First-principles data

With r2SCAN+rVV10, we obtain for LiZr2Pt3As3 in Imm2 a mean atomic volume of 18.9 Å³/atom.
Calculations on KNO in P21/c with r²SCAN yield a ΔE_f of -0.85 eV/atom.
With r²SCAN, we obtain for orthorhombic bismuth oxysulfide (Bi2O2S) in Pnnm a clamped-ion dielectric permittivity ε(∞) of 9.39.
Calculations on rhombohedral Ti2B2N in R-3m with r2SCAN+rVV10 yield a crystallographic density D_x of 4.90 g/cm^3, an E_coh per atom of 6.86 eV/atom and a DOS at the Fermi level of 0.334 per eV per atom.
With r²SCAN, we obtain for cubic CaPd2H in Fd-3m a mean atomic volume of 16.1 Å³/atom.
Calculations on rhombohedral ordered Hf0.5Zr0.5N in R-3m (wavelength: 633, thickness: 10) with GGA-PBEsol yield a lowest of the three principal plasma energies of 7.67 eV, an E_p,mid/E_p,max of the three principal plasma energies of 1, an energy width ΔE of the transparent range above the lowest plasmon resonance of 0.00 eV, a reflectivity at 633 nm of 94 %, a −ε′/ε″ (633 nm) of 7.58 and a perceptual lightness L* of 96.
With r2SCAN+rVV10, we obtain for elpasolite Cs2KLuF6 a crystallographic density D_x of 4.93 g/cm^3, an E_compound − E_competing phases of -20 meV per atom and an E_coh per atom of 4.87 eV/atom.
With GGA-PBEsol, we obtain for triclinic Li3TmCuO4 in P-1 (remark: 4f moments left out) a maximum on-site magnetic moment of 0.53 μB, a saturation magnetisation μ_0M_s of 0.00 T and an E(lowest non-FM order) − E(FM) of -11 meV per magnetic atom.